Task: estimate the PBEsol result for orthorhombic FeCoNi [Imm2, orthorhombic] ([100] axis strained by +2%, remaining dimensions unchanged).
Answer: mean distance to the nearest neighbour 2.473 Å, shortest distance from Co to its first shell of neighbours 2.480 Å and longest distance from Co to its first shell of neighbours 2.495 Å

Q: What does r2SCAN give for SnPbSSe [R3m]?
A: The lowest optical phonon at the zone centre (negative if imaginary) is -37.61 cm⁻¹.

Q: What does PBEsol give for monoclinic PtSTe [Cm, monoclinic] ([010] axis strained by +3%, remaining dimensions unchanged)?
A: The calculated band gap is 0.00 eV.

Q: What does LDA give for monoclinic ZrAl$_{5}$C$_{6}$ [C2/m, monoclinic] ([010]–[001] shear strain: +4.5%)?
A: The calculated band gap is 0.00 eV.

Q: What does PBE give for C4 Cr1 Hf2 Zr1 [C2/m, No. 12]?
A: The energy of formation is -0.60 eV/atom.

Task: estimate the LDA result for MoVS2Se2 [P3m1] (+2.4% biaxial strain in the (0001) plane, other dimensions held) (remark: doubtful: the average over energy may be far from the value at the Fermi level itself, and can even change the other way).
Answer: density of states within about 0.2 eV of the Fermi level 0.359 states/eV per atom and spin polarisation near the Fermi level -42.05 %

Task: estimate the rev-vdW-DF2 result for a 2D sheet of GeInSbSe$_{4}$ (at the lattice parameters of GeBiSbSe$_{4}$) (remark: doubtful: the gap is so narrow that the bands may be crossed or inverted).
Answer: calculated band gap 0.13 eV

Q: What does PBE give for orthorhombic ordered Si$_{0.1}$Ge$_{0.9}$ [Imm2, orthorhombic]?
A: The shear modulus (Hill average) is 46.82 GPa, the Young's modulus (Hill average) is 112.2 GPa, the Poisson's ratio (Hill average) is 0.198, the Vickers hardness (empirical estimate) is 7.070 GPa, the longitudinal speed of sound in a polycrystal is 5.093 km/s and the transverse speed of sound in a polycrystal is 3.126 km/s.

Task: estimate the HSE06 result for monoclinic ordered CdS$_{0.375}$Se$_{0.625}$ [C2/m, monoclinic].
Answer: calculated smallest direct gap 0.593 eV

Task: estimate the r2SCAN result for Ge3S2Se [I4/mmm].
Answer: volume 20.5 Å³/atom

Task: estimate the PW91 result for tetragonal ditungsten boride (W$_{2}$B) [I4/mcm, tetragonal] ((001)-plane biaxial strain: -3%).
Answer: density of states within about 0.2 eV of the Fermi level 0.550 states/eV per atom

Task: estimate the r2SCAN result for trigonal ZrSiC$_{2}$ [P3m1, trigonal].
Answer: hole mass (harmonic mean over directions) 0.820 m_e

Q: What does PBEsol give for In2Al4As4BiP [P3m1] (at 6 GPa)?
A: The volume is 23.3 Å³/atom.

Q: What does TPSS give for trigonal InAu$_{2}$Sb$_{3}$ [P3m1, trigonal] (at 1.5 gigapascals)?
A: The density of states within about 0.2 eV of the Fermi level is 0.495 states/eV per atom.

Q: What does PBEsol give for rhombohedral Cu$_{3}$AsSe$_{3}$S [R3m, rhombohedral]?
A: The density is 5.861 g/cm³, the mean distance to the nearest neighbour is 2.353 Å, the lattice constant a is 7.631 Å, the lattice constant c is 9.010 Å and the mean distance from the As site to its 4 nearest neighbours is 2.394 Å.

Task: estimate the r2SCAN result for ThC12 [Fm-3m].
Answer: energy of formation 1.90 eV/atom